DFT results

| Compound | Space group | System | Method | Result |
|---|---|---|---|---|
| lithium mercury gallium telluride LiHg2GaTe4 | I-42m | - | DFT-r2SCAN | atomic volume 33 A^3/atom |
| uranium bismuth oxide UBi2O6 | P-3m1 | +3% biaxial strain in the (0001) plane, other dimensions held | PBEsol+SOC | harmonic average of the effective mass of holes over crystal directions 2.261 m₀; E_strain 25.93 meV atom⁻¹; average in-plane stress (tensile positive) 9.366 GPa |
| Co2Pd3Ni | C2/m | - | DFT-r2SCAN | magnetic moment 1.0 Bohr magnetons per atom |
| AgAlGeS4 | I-4 | +1% uniaxial strain along [001] | vdW-DF-C09 | computed band-gap energy 2.1 eV |